DFT results

α-cristobalite SiO2(101) with 4.9 single silanols per nm², band of the Si-O stretch of OH bonded to Al and Si (one mode per cell) at the reacting site before the step Al-O-H* + Hf(NMe2)4 → Al-O-Hf(NMe2)3* + HNMe2 (earlier: AlMe3 monomer binds at O-H and loses Me as CH4, then H2O replaces the grafted group's Me with OH, releasing CH4 (twice)), 1.6 nm² cell by rev-vdW-DF2 => mean bond distance of the stretching bonds 1.705 Å
β-Si₃N₄(0001) surface terminated with 6.0 NH₂ and 6.0 NH per nm², band of the C-C stretch of C bonded to three C and Ru (mixed with the antisymmetric deformation of CH3 bonded to C; one mode per cell) at the reacting site after the step Ru(dmbd)(CO)3 → Ru(dmbd)(CO)2* + CO (dmbd = 2,3-dimethylbutadiene), simulation cell of 1.5 nm² by DFT-PBEsol (remark: the product may have lower forms) => mean bond distance of the stretching bonds 1.423 Å
Si(001)-(2×1) surface terminated with hydrogen except at the reaction site, band of the Ge-B stretch of BH2 bonded to Ge and Si (mixed with the bend of SiH bonded to B and two Si; skeletal bend at SiH bonded to B and two Si; the lower in wavenumber of 2 such; one mode per cell) at the reacting site after the step BH3(g) → BH2* + H* (at the two atoms of one dimer (bare Si and bare Ge)), simulation cell of 2.4 nm² by rev-vdW-DF2 (remark: other bonds also changed, which the equation doesn't show; the product may have lower forms) => mean bond distance of the stretching bonds 2.004 Å